Computed values

According to r2SCAN+rVV10, the reaction Ru(EtCp)2 → C14H17Ru* + H* (by C-H scission, with the H going to the surface's N; Ru(EtCp)2 = bis(ethylcyclopentadienyl)ruthenium) on bare W<sub>2</sub>N(001) isostructural with tetragonal β-Mo<sub>2</sub>N (supercell area of 1.46 nm²) (remark: the slab has a lower form) has an interatomic distance across the newly formed H–N bond in the relaxed product of 1.02 Å.